At the MS2 level, NiAl$_2$ (Fm$\bar{3}$m) (remark: doubtful) shows a density of states within about 0.4 eV of the Fermi energy of 0.381 states/eV per atom.
According to r2SCAN, TiMo$_3$Si$_2$C$_6$ (P3m1) (+1.5% uniaxial strain along [0001], other dimensions held) has a density of states within about 0.4 eV of the Fermi energy of 0.421 states/eV per atom, a total energy per atom referenced to zero strain of 3.488 meV/atom and a σ$_{uniaxial}$ (tensile > 0) of 5.988 GPa.